formula & symmetry & system & method & remark & surface energy per unit area [J/m²] \\
\hline
Sc$_{2}$CoAl$_{4}$Ge$_{2}$ & #139 & (100)-oriented surface, 4.0 Å film & DFT (r2SCAN) & - & 1.55 \\
Zr$_{3}$IrNi$_{2}$Zn$_{3}$ & #189 & (10$\bar{1}$0)-oriented surface, 18.3 Å film & hybrid DFT (HSE06) & doubtful: it includes the strain energy of another functional's geometry & 2.01 \\
Pd$_{7}$Al$_{3}$ & #12 & (110)-oriented surface, 7.7 Å film & MACE-MPA-0 (machine-learned potential) & - & 1.61 \\
Mg$_{3}$Pd & #194 & (11$\bar{2}$0)-oriented surface, 6.9 Å film & DFT (r2SCAN) & - & 0.93 \\
IrCo & #62 & (100)-oriented surface, 9.1 Å film & r2SCAN+rVV10 & doubtful: it includes the strain energy of another functional's geometry & 2.85 \\
AgSn2Sb & R-3m & (11-20) surface, 4.2 Å film & PET-OMat-S (machine-learned potential) & - & 0.32 \\
BeAg2SnS4 & I-42m & (100) face, 10.5 Å film & PET-OMat-S (machine-learned potential) & - & 0.63 \\
Sr$_{2}$Ga$_{3}$ & #63 & (001)-oriented surface, 6.5 Å film & DFT-PBEsol & - & 0.87 \\
HfFeIrGa & #216 & (110)-oriented surface, 6.5 Å film & DFT-PBEsol & - & 2.26 \\
Ga2Al3 & R-3m & (10-11) surface, 10.0 Å film & HISS & doubtful: it includes the strain energy of another functional's geometry & 0.78 \\
VPd2Au & R3m & (11-20) surface, 5.5 Å film & DFT-PBEsol & - & 1.80 \\
Hf6CN5 & C2/m & (100) surface, 20.3 Å film & DFT-PBEsol & - & 1.55 \\